[ωB97X-D3(BJ)] the reactant complex of the gas-phase protolysis Hf(CH3O)3F + CH3OH → Hf(CH3O)4 + HF, singlet: H-F distance (bond that the reaction forms) = 3.30 Å, H-F Mayer bond order (bond that the reaction forms) = 0.00
[rev-vdW-DF2//r2SCAN+rVV10] Si(110) bearing one H per top Si atom, following adsorption of 3.2 HCl per nm², 1.25 nm² surface cell (remark: a rebuilt layer, which a real surface needn't reach; r2SCAN+rVV10 missed its lab check on level shifts): shift of the vacuum level from the unmodified surface (against the potential deep in the slab) = 0.55 eV
[r2SCAN ΔSCF on r2SCAN+rVV10 geometries] bare monoclinic ZrO2(-111), Cl atom (bonded to B) of intact adsorbed BCl3, coverage 0.75 per nm² (remark: not checked against measurements): core-level Cl 2p3/2 binding-energy shift (relative to Cl bonded to B in gaseous BCl3) = -2.81 eV, initial-state part of the Cl 2p3/2 shift (relative to Cl bonded to B in gaseous BCl3) = -1.58 eV, final-state (screening) part of the Cl 2p3/2 shift (relative to Cl bonded to B in gaseous BCl3) = -1.23 eV
[DFT-r2SCAN] W-site Mg in amorphous W₆₄B₂₀N₁₆, unweighted average over sites (remark: not checked against measurements; a learned potential made the glass): substitution energy (against bulk Mg and bulk W) = 0.77 eV
[r2SCAN+rVV10//rev-vdW-DF2] N₂ dissociation (N₂* → 2 N*) on Ir(111) with 7.8 preadsorbed NH per nm², surface cell area 1.03 nm² (remark: the same calculation in rev-vdW-DF2 missed its lab check on clean surfaces' barriers; the layer rearranges into a higher form than its reference, and a lower one may exist; the layer has a lower arrangement that the search missed): activation barrier from the adsorbed reactant = 3.66 eV
[RPBE//rev-vdW-DF2] the reaction MoOCl3* + Si* → MoOCl2* + SiCl* on Mo(110) precovered with 10.7 Si per nm², 1.12 nm² cell (remark: the surface itself rearranges): energy of the transition state less that on the clean surface, both relative to the gas = 1.85 eV
[HSE06 on r2SCAN geometries] amorphous oxide of In and Ga in the atomic ratio 1:2, O atom (neighbours Ga at 1.79 Å (which has 4 O), In at 2.06 Å (4 O), In at 2.19 Å (6 O); 2.96 Å from the defect) at an O vacancy (charge +1; the missing O was bonded to 1 In and 2 Ga; nearest metals Ga at 2.0 Å, In at 2.0 Å, Ga at 2.5 Å, Ga at 3.0 Å and Ga at 3.4 Å) (remark: not checked against measurements; a learned potential made the glass; this form is never the stable one in HSE06): isotropic ¹⁷O hyperfine coupling = -64.3 MHz, principal ¹⁷O hyperfine value (smallest in size) = -54.4 MHz, principal ¹⁷O hyperfine value (middle in size) = -54.7 MHz, principal ¹⁷O hyperfine value (largest in size) = -83.7 MHz
[r2SCAN+rVV10] bare anatase TiO2(101), reaction SiH3* → SiH2* + H* (further dissociation; following SiH3(NiPr2) → SiH3* + NiPr2*; the grafted Si is bonded to one O of the surface), 1.16 nm² cell: Bader charge of the reacting O atom at the transition state = -1.51 e, Bader charge of the reacting Ti atom at the transition state = 2.25 e, Bader charge of the reacting Si atom at the transition state = 3.05 e, Bader charge of the reacting H atom at the transition state = -0.48 e
[DFT-r2SCAN] Si vacancy with added 3 H near the interface of pseudomorphic Si0.5Ge0.5 on Si(001), 3.4 angstroms inside the silicon from interface 1 (remark: one site in one model; not checked against measurements): binding energy (positive if bound) relative to 3 separate atoms of interstitial H 6.8 Å into the Si (Fermi level at the VBM of Si0.5Ge0.5) = 6.79 eV, binding energy (positive if bound) relative to 3 separate atoms of interstitial H 6.8 Å into the Si (Fermi level at mid-gap of Si0.5Ge0.5) = 6.34 eV, binding energy (positive if bound) relative to 3 separate atoms of interstitial H 6.8 Å into the Si (Fermi level at the CBM of Si0.5Ge0.5) = 5.48 eV
[PBEsol (partly with r2SCAN force constants) + T-matrix and Boltzmann transport] zinc indium gallium oxide (ZnInGaO₄) in R3m, point defect Ba_In, orientationally averaged, ordered configuration, -1 charge state, without scattering by free carriers (remark: the same calculation in r2SCAN missed its lab check on dopants that give free carriers; the defect's scattering is probably a little low; the real, disordered material conducts heat much less well): lattice thermal conductivity at 300 K (1e17 defects/cm³) = 22.7 W/(m K), lattice thermal conductivity at 300 K (1e18 defects/cm³) = 22.5 W/(m K), lattice thermal conductivity at 300 K (1e19 defects/cm³) = 21.6 W/(m K), lattice thermal conductivity at 300 K (1e20 defects/cm³) = 18.2 W/(m K), lattice thermal conductivity at 300 K (1e21 defects/cm³) = 10.6 W/(m K)
[DFT-r2SCAN] CdTe (F-43m) at a substitutional Br doping level of 4.5×10²⁰ cm⁻³ (Te-site dopant fraction x = 3.12%), periodically repeated neutral impurities, r2SCAN+rVV10 lattice of the pure host (remark: not checked against measurements): change from spin-orbit coupling in the Fermi level's depth in the band (undoped host with as many electrons in rigid bands) = 0.006 eV
[HSE06 on r2SCAN geometries] amorphous In-Zn oxide (In:Zn = 5:1), In atom (bonded to 6 O at 2.12 to 2.37 Å) (the lower in coupling of 2 such), defect-free, quenched sample 4 (remark: such values missed their lab check, which had only other elements; a learned potential made the glass): quadrupole coupling C_Q of ¹¹⁵In = -193 MHz